Calculated properties

compound, space group, theory, formation enthalpy [eV per atom]
trigonal Ti3Nb2Mn5, P-3m1, r2SCAN meta-GGA, -0.04
orthorhombic CuCrF8, Cmcm, r2SCAN+U+rVV10, -2.00
orthorhombic Hf3MoAs6, Pmc21, r2SCAN+rVV10, -0.77
triclinic Y5N4, P-1, r2SCAN meta-GGA, -1.72
orthorhombic La6NbNi, Pmma, r2SCAN meta-GGA, 0.08
orthorhombic CrIrSi2, Pnma, r2SCAN meta-GGA, -0.39
TaFe3Ir4Sb4, P-43m, r2SCAN meta-GGA, -0.25
rhombohedral Lu2CuFeO5, R3m, r2SCANh, -2.73